Simulation summary

DFT-PBEsol predicts that As4BeSiSnZn in I-4, #82 has an elastic constant C33 of 111.4 GPa, an elastic constant C44 of 53.26 GPa, a highest zone-centre vibration of the computed cell of 489.3 cm⁻¹, an energy of mixing from Be2SnSiAs4 and Zn2SnSiAs4 in the I-4 structure of 18.51 meV/atom, a Poisson's ratio (Hill average) of 0.251 and a longitudinal speed of sound in a polycrystal of 5.032 km/s.

DFT-HSE06 gives Sc2ZnGeN4 in I-4 a formation energy of -0.95 eV/atom.